Q: What does HSE06 give for ZrTi7C4 (Pm, monoclinic)?
A: The density of electronic states g(E) within roughly 0.4 eV on either side of the Fermi level is 0.477 states/eV per atom.